First-principles data

Sc5Pd4Al (P4/mmm), (110) surface, 4.6 Å film by DFT-r2SCAN → workfunction 3.48 eV
As2AuCs3K2 (#166) by DFT-HSE06 → calculated lowest direct bandgap 1.956 eV
Al5Ga3Sb8 (#160) by DFT-PBEsol → formation enthalpy -0.12 eV per atom
MnPdPtO6 (P312) by TASK → electron effective mass m* 1.21 mₑ
Ag3Au5Ca2In4Mg2 (#8) by mBEEF → D(E) averaged from about 0.4 eV below to about 0.4 eV above EF 0.316 states/eV per atom
NiRh3 (#139) by DFT-PBEsol → elastic modulus C12 203.6 GPa, elastic modulus C13 208.0 GPa, elastic modulus C33 418.3 GPa, elastic modulus C44 180.4 GPa, maximum spin magnetic moment on a single atom 0.379 μB, polycrystalline Poisson's ratio ν (Hill average) 0.280
Au2CaMg2 (#10), Ag(Au), on 1 of 12 sublattice sites by DFT-PBEsol → D(E) averaged from about 0.4 eV below to about 0.4 eV above EF 0.460 states/eV per atom
AsGa2In2Sb3 (#38), As(Sb)× (site 1 of 2), vs. pure elements, 32 atoms/cell by MS1 (remark: doubtful: it includes the strain energy of another functional's geometry) → E_f -0.33 eV
Mo2N6TaW3 (#156), V(N)× (site 6 of 6), cell size N_atoms = 48 by DFT-r2SCAN → D(E) averaged from about 0.4 eV below to about 0.4 eV above EF 0.589 states/eV per atom
Zr2Co3Si5 (C2/c), neutral Si-on-Co antisite (5-fold site), 40-atom cell, from the pure elements by WC (remark: doubtful: it includes the strain energy of another functional's geometry) → E_f 2.87 eV
ZrSe3 (zirconium triselenide) (#11), Bi(Se) (site 3 of 3), x_Bi = 4.17% by GFN1-xTB (tight binding) → calculated energy gap between occupied and unoccupied states 0.000 eV
LiTaCoAl (F-43m) by PET-OMat-S (machine-learned potential) → G_Hill 93.75 GPa, E_VRH 233.0 GPa, elastic modulus C11 257.5 GPa, elastic modulus C12 97.60 GPa, elastic modulus C44 104.3 GPa, polycrystalline Poisson's ratio ν (Hill average) 0.243
BiPd9V2 (#123), neutral vanadium antisite on the palladium site (site 2 of 4), cell size N_atoms = 24 by DFT-r2SCAN → D(E) averaged from about 0.4 eV below to about 0.4 eV above EF 0.736 states/eV per atom, spin polarization ratio near the Fermi energy 51.23 %, total spin moment per cell 11.32 μB, maximum spin magnetic moment on a single atom 2.206 μB
InZn3 (#63), (010) surface plane, 12.6-Å-thick slab by DFT-HSE06 → D(E) averaged from about 0.2 eV below to about 0.2 eV above EF 0.265 states/eV per atom
CuNi2O6Te (#146), Bi(Cu), on 1 of 4 sublattice sites by r²SCAN+rVV10 → spin polarization ratio near the Fermi energy -92.30 %, total spin moment per cell 2 μB, maximum spin magnetic moment on a single atom 1.651 μB
Al5NbTi2 (#139), (100) surface plane, 7.8-Å-thick slab by DFT-r2SCAN → average nearest-neighbour interatomic distance 2.738 Å, film thickness (nucleus to nucleus) 6.002 Å, separation of the closest pair of atoms 2.667 Å